DFT results

With r²SCAN, we obtain for a substitutional fluorine impurity at the carbon site paired with a substitutional germanium impurity at the silicon site (F_C–Ge_Si) in 4H-SiC (most favourable atomic arrangement for each defect charge) (remark: not checked against measurements) a relaxation volume (charge +3, Fermi level at the valence band top) of 7.7 Å³, a relaxation volume (charge +3, Fermi level at the conduction band bottom) of 8.8 Å³, a slope of the formation energy with tensile biaxial strain in the (001) plane (charge +3, Fermi level at the valence band top) of -321 meV/%, a slope of the formation energy with tensile strain under uniaxial stress along [100] (charge +3, Fermi level at the valence band top, minimum over orientations) of -141 meV/% and a slope of the formation energy with tensile strain under uniaxial stress along [100] (charge +3, Fermi level at the valence band top, maximum over orientations) of -122 meV/%. Calculations on arsenic at a substitutional site paired with beryllium at a substitutional site (As_C–Be_C) in cubic diamond (C) (most favourable atomic arrangement for each defect charge) with r²SCAN yield a relaxation volume (charge 0) of 13.1 Å³, a slope of the formation energy with tensile biaxial strain in the (001) plane (charge 0) of -657 meV/%, a slope of the formation energy with tensile strain under uniaxial stress along [110] (charge 0, minimum over orientations) of -396 meV/% and a slope of the formation energy with tensile strain under uniaxial stress along [110] (charge 0, maximum over orientations) of -252 meV/%. With HSE06, we obtain for a substitutional fluorine impurity at the oxygen site paired with a substitutional fluorine impurity at the oxygen site (F_O–F_O) in wurtzite BeO (space group #186) (most favourable atomic arrangement for each defect charge) (remark: the pair may not be bound; not checked against measurements) a relaxation volume (charge +2, Fermi level at the valence band top) of 5.4 Å³, a relaxation volume (charge +2, Fermi level at the conduction band bottom) of 21.4 Å³, a slope of the formation energy with tensile biaxial strain in the (001) plane (charge +2, Fermi level at the valence band top) of -13 meV/%, a slope of the formation energy with tensile strain under uniaxial stress along [100] (charge +2, Fermi level at the valence band top, minimum over orientations) of -6 meV/% and a slope of the formation energy with tensile strain under uniaxial stress along [100] (charge +2, Fermi level at the valence band top, maximum over orientations) of -2 meV/%. With r²SCAN, we obtain for the V_C–F complex in W2C (space group #162) (most favorable of the nonequivalent C sites, F surrounded by 6 W and 1 C atoms) (remark: rough, from a coarse k-mesh) a relaxation volume of 4.6 Å³.